First-principles data

| Crystal | Symmetry | experiment | Theory | Remark | ΔHf [eV per atom] |
|---|---|---|---|---|---|
| Nb2H | C2/m | - | PBEsol | - | -0.2 |
| F6 Pd1 Rb2 | No. 164 | - | SevenNet-l3i5 (machine-learned potential) | - | -2.1 |
| copper indium selenide | No. 156 | CuInSe2 (I-42d): formation enthalpy -200 kJ/mol | PET-OMAD-S (machine-learned potential) | - | -0.3 |
| Cu1 Mg1 P2 Sc1 | No. 156 | - | PBEsol | - | -0.9 |
| Co1 Ni1 Zn1 Zr1 | No. 216 | - | MS-B86bl | - | -0.3 |
| Ag1 Al4 Au4 Sr2 Zn1 | No. 12 | - | HSE06 | - | -0.5 |
| Ca3Al4Ga2 | P-62m | - | HSE06 | doubtful: it includes the strain energy of another functional's geometry | -0.4 |
| Ag1 Au5 Zn1 | No. 123 | - | PBEsol+D3(BJ) | doubtful: it includes the strain energy of another functional's geometry | 0.0 |